Computed values

crystal & case & functional & remark & Bader charge of Hf (ground state) [e] & Bader charge of Hf (with the core hole, counting its charge) [e] & range of the initial-state Hf 4f7/2 shifts over the like atoms (highest less lowest) [eV] \\
\hline
clean amorphous HfO₂ & surface Hf atom (bonded to 7 O; 2.2 Å below the surface's top heavy atom; one of 2 alike) & r²SCAN on r²SCAN+rVV10 geometries & one small patch, and a learned potential made the glass & 2.64 & 2.75 & 0.27 \\